RPBE ΔSCF on r2SCAN+rVV10 geometries predicts that an F atom (bonded to 3 Ta of the surface; one of 2 alike) of reacted XeF2 (split into Xe (with no bond to the surface) and 2 × F (on Ta)) on uncovered (110) face of tantalum (adsorption density 0.81 nm⁻²) (remark: its lab check passed, but had no case like this; other products may be lower) has a F 1s binding energy (referenced to the Fermi level, calibrated to one measured line) of 685.33 eV. PBEsol on HSE06 geometries gives zinc at a substitutional site complexed with a lithium interstitial in c-Si (charge state 0, total spin 1/2, approximate point group C1) (remark: probably depends on the cell's size) a total net spin on lithium atoms of 0.01 electrons, a total net spin on silicon atoms of 0.93 electrons and a total net spin on zinc atoms of 0.06 electrons. harmonic transition-state theory on RPBE//rev-vdW-DF2 gives HI* → H* + I* on F-precovered Ru(0001) (11.8 F/nm²) (1.02 nm² surface supercell) (remark: the reactant is unbound in this method, so this means little) a log10 k_f(200 °C) in s⁻¹ of 7.1, a log10 k_f(300 °C) in s⁻¹ of 8.2 and a log10 k_f(400 °C) in s⁻¹ of 8.9. r2SCAN ΔSCF on HSE06 geometries predicts that an O atom (bonded to 3 Al at 1.78 to 2.06 Å; 2.2 Å from the defect's centre; 5.4 Å into the amorphous Al2O3 from the other interface) at interstitial H (charge +1; 4.2 Å into the amorphous Al2O3 from the interface) in a stack of Al2O3 (amorphous) on In2O3(001) (bixbyite) (remark: atoms' shifts narrowly missed their lab check; one small model of the interface; includes a wider rearrangement of the stack) has an O 1s CLS vs. the same atom with the defect absent of 0.78 eV. ωB97X-D3(BJ) predicts that the reactant complex of the gas-phase oxidative addition Ru(tmm)(CO)2 + PH3 → RuH(PH2)(tmm)(CO)2 (singlet; tmm: trimethylenemethane) has a P-H bond length (bond that breaks during the reaction) of 1.41 Å, a Mayer bond order of the reaction's scissile P–H bond of 0.94, a distance between the Ru and P atoms that become bonded in the reaction of 2.28 Å, a Ru–P Mayer BO (bond made in the reaction) of 0.82, a distance between the Ru and H atoms that become bonded in the reaction of 3.18 Å and a Ru–H Mayer BO (bond made in the reaction) of 0.00. DD-PBE0 on HSE06 geometries gives a scandium substitutional on silicon in beta-Si3N4 (charge 0, spin 1/2, about Cs symmetry, nucleus: Sc with 4 N at 1.97 to 2.06 Å, part of the defect, 2.06 Å from the atom with the most spin) (remark: transition-metal guests' couplings missed their lab check) an isotropic ⁴⁵Sc hyperfine coupling constant A_iso of -19.0 MHz and a ⁴⁵Sc dipolar hyperfine coupling constant T (A_∥ = a_iso + 2T) of 2.64 MHz. r2SCAN+rVV10 gives a free-standing (112) slab of tetragonal (P42/nmc) Hf0.5Zr0.5O2 with 8 cation layers (Miller indices referred to a 3.6 × 3.6 × 5.2 Å cell, alternating Hf and Zr planes, 3 HCl adsorbed per 37 Å² cell on each surface) (remark: not checked against measurements; it may have no barrier to the lower form; sensitive to the arrangement of H; only metastable; the k-mesh can miss a band edge) an electron affinity E_ea of the termination with the higher vacuum energy, using the bulk conduction band edge of 4.21 eV and an electron affinity measured from the bulk E_C to the lower of the two surface vacuum levels of 4.06 eV. r2SCAN+rVV10 gives the etch step (*Ge)2GeF2 + F2(g) → (*Ge)GeF3 + *GeF (F2 breaking the Ge-Ge back bond; once the site has reacted with 1 HF) on Ge(111), with one H on each top Ge atom (1.25 nm² cell) (remark: not checked against measurements) an E(product) − E(separated reactants) at the best site found of -6.01 eV. r2SCAN+rVV10 on r2SCAN geometries gives one impact of a neutral 25 eV Ar atom on fluorinated monoclinic HfO2(-111), with 18.3 F per nm², after 4.6 exchanges per nm² of O for 2 F (incident along the normal, on a line that passes 0.85 Å from F 2.1 Å below the top and 1.61 Å from Hf 2.9 Å below the top, slab at 0 K, at the moment of the greatest force on the projectile) (remark: not checked against measurements; one trajectory, not a mean) a potential energy relative to the slab at rest and the projectile at infinity of 7.03 eV. PBEsol predicts that Cl substituting for Si at the coincidence NiSi2–TiN interface (Si-terminated NiSi2(111), N-terminated TiN(111)) (area per solute 0.88 nm², supercell with 7:12 surface cells, rotation angle 10.9°, in-plane strains in TiN of -2.8% and -2.8%) (remark: the same calculation in r2SCAN missed its lab check; an idealized interface, with no sites tried inside the TiN; the fracture surfaces are metastable; a lower, rearranged form isn't counted; the conductor would break within itself first) has an effect of solute on work of separation, per solute atom, Rice-Wang (positive = cohesion-enhancing, negative = embrittling), NiSi2-side fracture surface carrying the solute of -3.23 eV. r2SCAN gives an additional gold atom in the amorphous Al2O3 matrix (total cell charge 0, mean over cells of the lowest-energy site) (remark: a learned potential made the glass) a Bader charge on the Au atom of -0.15 e and a N↑ − N↓ of 1 μB. r2SCAN gives a Ga atom (bonded to 5 O; 3.71 Å from the defect) at an O vacancy (charge +2; the missing O was bonded to 1 In and 2 Ga; nearest metals Ga at 1.9 Å, Ga at 2.1 Å, In at 2.4 Å, In at 3.4 Å and In at 3.6 Å) in amorphous In-Ga oxide (In:Ga = 1:1) (remark: not checked against measurements; a learned potential made the glass; without the cell's charged background, about 0.2 eV higher per unit of positive charge; with the core hole its sign may differ) a Ga 1s binding energy shift in the initial-state approximation, relative to the Ga mean in the pristine film of -0.13 eV and an initial-state chemical shift of the Ga 1s XPS binding energy from the same atom's defect-free value of 0.10 eV. r2SCAN predicts that the 12 Ga atoms in amorphous In-Ga-Zn oxide (In:Ga:Zn = 4:1:1) (defect-free, quenched sample 7) (remark: not checked against measurements; a learned potential made the glass) has a standard deviation of the initial-state Ga 1s core-level shift across atoms of 0.21 eV, a lowest initial-state Ga 1s core-level shift (CLS) with respect to the mean binding energy of -0.35 eV and a largest upward shift of the Ga 1s core-level binding energy from its site-averaged value (initial-state model) of 0.46 eV. r2SCAN gives a Ga atom (bonded to 4 O; 2.77 Å from the defect) at interstitial H (charge +1; as a hydroxyl; nearest metals Ga at 2.4 Å, Ga at 2.8 Å, Ga at 2.8 Å, Zn at 2.8 Å and Ga at 2.9 Å) in amorphous In-Ga-Zn oxide (In:Ga:Zn = 1:2:1) (remark: not checked against measurements; a learned potential made the glass; includes a lasting rearrangement of the glass; without the cell's charged background, about 0.2 eV higher per unit of positive charge; with the core hole its sign may differ) a Ga 1s binding energy shift in the initial-state approximation, relative to the Ga mean in the pristine film of 0.05 eV and an initial-state chemical shift of the Ga 1s XPS binding energy from the same atom's defect-free value of 0.15 eV. DLPNO-CCSD(T)/CBS//B3LYP-D4 plus ωB97M-V/SMD solvation gives Si–O bond cleavage in SiF3-OSiH3 (a cluster model of SiO2) by F⁻ in aqueous solution (no extra explicit waters, [etchant] = 1 mol/L, by an associative mechanism) (remark: this method missed its lab check; with so few waters the separated reactants lie too high, so the etchant seems too reactive) a complexation free energy at 25 °C (reactant complex minus separated reactants) of 17.4 kJ/mol, a free energy of the adduct intermediate relative to the isolated reactants at 25 °C of -114.3 kJ/mol and a free energy of the product complex with respect to the isolated reactants at 25 °C of 28.0 kJ/mol. PBEsol ΔSCF on r2SCAN+rVV10 geometries predicts that a surface Si atom (bonded to 3 Si and 4 Ti, and to Al of the adsorbate; 0.5 Å below the adsorbate-free surface's top heavy atom) beside reacted AlMeCl2 (inserted into a surface bond) on pristine C54 TiSi2(001) (adsorption density 0.64 nm⁻²) (remark: its lab check passed, but had no case like this; the thin slab distorts; the surface is metastable, as it has a lower form; other products may be lower) has a Si 2p3/2 binding energy (referenced to the Fermi level, calibrated to one measured line) of 99.24 eV and an E_B(Si 2p3/2) − E_B(substrate Si 2p3/2) of 0.08 eV. rev-vdW-DF2 predicts that CH3CH on Al/Cu-terminated θ-CuAl2(101) (remark: this method missed its lab check) has an energy of formation from CH4(g) and H2(g) of 1.75 eV. r2SCAN+rVV10 gives wurtzite Al0.67Sc0.33N co-doped with Ca (8.33% of cation sites) and Si (8.33% of cation sites) (σ = 0, Al24Sc16Si4Ca4N48 SQS (one configuration), lowest path found for P reversal of 48 f.u., no constraint on the path) a saddle-point volume per cation site of 24.04 Å^3, a transition-state c/a ratio of 1.504 and a computed band gap (at the transition state) of 2.67 eV. LAK on r2SCAN geometries predicts that an O atom (bonded to 1 Ga and 2 Zn at 1.80 to 1.95 Å) (the 2nd highest in coupling of 3 such) in amorphous Ga-Zn oxide (Ga:Zn = 1:1) (defect-free, quenched sample 6) (remark: such values missed their lab check; a learned potential made the glass) has a ¹⁷O quadrupolar coupling constant C_Q of 4.40 MHz. DD-PBE0 on HSE06 geometries gives Tc on Mg's site in MgO (Fm-3m) (charge +1, spin 1, about D4h symmetry, nucleus: Tc with 6 O at 2.05 to 2.12 Å, part of the defect and with the most spin) (remark: not checked against measurements) a C_Q(⁹⁹Tc) of -42.6 MHz. ωB97M-V//r2SCAN+rVV10 with a CCSD(T) cluster correction predicts that the ligand transfer F* + BI3 → I* + BFI2, which hands I to a top Si atom (originally bonded to 3 O and 1 F) on α-cristobalite SiO2(101) with 4.9 F per nm² (1.63 nm² cell) (remark: not checked against measurements) has an adsorption energy before reaction (negative if bound) of -0.43 eV, a reaction energy ΔE = E(separated products) − E(separated reactants) of 0.08 eV, an energy of reaction from the isolated reactants to the adsorbed products, without desorption of -0.33 eV and an energy to desorb the gaseous product of 0.40 eV. ωB97M-V/SMD//B3LYP-D4 gives SiH3-GeH3 + HF2⁻ + NH4⁺ (aq), TS3 of Si-Ge cleavage, SiGe cluster model (3 further explicit waters, etchant at 1 mol/L, its parts already together, associative path; at this point: H transfer) a Si-Ge WBO (bond to leaving group) of 0.04, an IAO partial charge of the central Si of 1.06 e and an IAO charge q(Ge) of the leaving atom of -0.12 e. ωB97X-D3(BJ) predicts that the protonolysis reaction WBr5(g) + N2H4(g) → W(NH2NH)Br4(g) + HBr(g) has a Δ‡S at 298 K and 1 bar (doublet PES, referenced to separated reactants) of -183.2 J/(mol K) and a zero-point energy correction to the activation enthalpy from separated reactants (doublet pathway) of -7.9 kJ/mol. LAK on r2SCAN geometries predicts that an O atom (bonded to 1 In and 3 Zn; 3.59 Å from the defect) at interstitial H (charge +1; as a hydroxyl; nearest metals In at 2.4 Å, Zn at 2.5 Å, In at 2.6 Å, In at 2.7 Å and In at 3.0 Å) in amorphous phase of In-Ga-Zn-O with 5:1:6 cation stoichiometry (remark: such values missed their lab check; a learned potential made the glass) has a ¹⁷O quadrupolar coupling constant C_Q of -2.60 MHz. r2SCAN+rVV10 with PBEsol's Born charges and ε∞ gives rutile TiO2 with 2 Y for Ti and 1 Mo for Ti in 16 formula units (lowest arrangement found, stress-free, space group P1, the ideal rutile cell's axes a ≤ b, single domain at 0 K and fixed strain) (remark: this method missed its lab check; the rutile cell is partly reconstructed; the rutile cell can't hold a distortion that may lower it; the cell is polar, so this may be a frozen ferroelectric's response; undoped rutile TiO2 comes out much too soft) a min. principal dielectric constant (static) of 94.7, a middle eigenvalue of the static dielectric tensor of 143 and a maximum static dielectric eigenvalue ε_max of 205. r2SCAN ΔSCF on HSE06 geometries gives a Ge atom (bonded to 4 O at 1.73 to 1.75 Å; 1.5 Å into the amorphous GeO2 from the interface) in a stack of GeO2 on Ge(001) (remark: atoms' shifts narrowly missed their lab check; one small model of the interface; includes this model's interface dipole) a ΔBE(Ge 2p) vs. the mean in the Ge interior of 2.01 eV. r2SCAN+rVV10//rev-vdW-DF2 predicts that HCOOH* on Ir(211) at an acac precoverage of 1.6 nm⁻² (1.82 nm² cell, acac: acetylacetonate) (remark: the same calculation in rev-vdW-DF2 missed its lab check on clean surfaces; the layer rearranges into a lower form than its reference; the search may have missed a lower arrangement of the layer) has a surface binding energy of the adsorbate, E_b (negative if bound) of -1.22 eV. optB88-vdW//rev-vdW-DF2 gives NiCp(NO) adsorbed on Al/Ni-terminated NiAl(110) precovered with 3.0 (Cp) per nm² (1.64 nm² surface supercell) (remark: the same calculation in rev-vdW-DF2 missed its lab check on clean surfaces) a surface binding energy of the adsorbate, E_b (negative if bound) of -1.93 eV. r2SCAN+rVV10 on rescaled PBEsol geometries predicts that the B step (close-packed, with a triangular microfacet) on the (111) surface of Ni (Fm-3m) (unreconstructed, one layer high, from the vicinal (331) surface with terraces 5.0 Å wide) (remark: this method missed its lab check) has a step energy per repeat unit along the edge of 421 meV and an E_step per unit length of 171.7 meV/Å. LAK on r2SCAN geometries predicts that an In atom (bonded to 6 O at 2.13 to 2.42 Å) in amorphous In-Ga-Zn oxide (In:Ga:Zn = 3:2:1) (defect-free, quenched sample 6) (remark: such values missed their lab check, which had only other elements; a learned potential made the glass) has a nuclear quadrupole interaction constant C_Q(¹¹⁵In) of -106 MHz. LDA predicts that Hf-substituted Ruddlesden-Popper Sr5Ti4O13 (1 Hf on Ti sites per 2 f.u.) (σ = 0, SG C2, aristotype RP axes, a ≤ b) (remark: the same calculation in r2SCAN+rVV10 missed its lab check; functionals disagree on whether it's polar) has a soft phonon frequency for polarization along a of 77 cm⁻¹, a soft-mode frequency ω_s in the b direction of 77 cm⁻¹, a soft-mode frequency ω_s in the c direction of 196 cm⁻¹, a relative contribution of the soft mode to the lattice dielectric constant along a of 0.13, a fraction of the b-axis ionic permittivity due to the soft mode of 0.13 and a relative contribution of the soft mode to the lattice dielectric constant along c of 0.18. B2GP-PLYP-D3(BJ)//ωB97X-D3(BJ) predicts that the gas-phase dissociative electron attachment e⁻ + GeMe3(NiPr2) → GeMe3 + NiPr2⁻ (remark: not checked against measurements) has a thermodynamic energy threshold E_thr at 0 K of 2.44 eV.